Calculated properties

Compound, Symmetry, Theory, Remark, Highest phonon wavenumber at q = 0 (without LO–TO splitting) [cm⁻¹]
YMgAl4, "F-43m, #216", MACE-MPA-0 (machine-learned potential), without LO-TO splitting, 352
Ge3Si2C, "P3m1, #156", PET-OMAD-S (machine-learned potential), without LO-TO splitting, 712
K3AsS4, "I-43m, #217", DFT (PBEsol), without LO-TO splitting, 378
Ca3In2Ge4, "C2/m, #12", PET-OMAD-S (machine-learned potential), without LO-TO splitting, 219
K3AlF6, "R-3, #148", SOGGA, without LO-TO splitting, 562
CdZrCu4, "F-43m, #216", PET-OMAD-S (machine-learned potential), without LO-TO splitting, 308
LiIn3P2Te2, "P-4m2, #115", DFT (PBEsol), without LO-TO splitting, 358
CsRbCa2Sb2, "P4mm, #99", PET-OMat-S (machine-learned potential), without LO-TO splitting, 185
FeNi7B4, "Cmm2, #35", HSE06 hybrid DFT, doubtful; without LO-TO splitting, 531
AuPbTeF, "P4/nmm, #129", BEEF-vdW, without LO-TO splitting, 200
InSbSe2, R-3m, DFT-LDA, without LO-TO splitting, 153
UNiSb2, "P4/nmm, #129", DFT (PBEsol), not the ground state; without LO-TO splitting, 203
HfTi5Sn2O, "Cm, #8", SevenNet-0 (machine-learned potential), without LO-TO splitting, 360
BaCu2Sn2, "P4/nmm, #129", PET-OMat-S (machine-learned potential), without LO-TO splitting, 156
Ti4MoIr3, I4/mmm, HSE06 hybrid DFT, without LO-TO splitting, 358
SrPbHgO2Cl2, "Cm, #8", MACE-MPA-0 (machine-learned potential), without LO-TO splitting, 541